According to r²SCAN, the (101) surface of HoVO4 (I41/amd) (ending in Ho over 2 O) has a Δz of surface Ho (positive away from the slab center) of -0.36 Å.
At the r²SCAN+U level, a chemically disordered alloy of FeCrO₃ (R3̄c) shows an average Fe–O nearest-neighbor distance of 2.03 Å and an average Cr–O nearest-neighbor distance of 2.00 Å.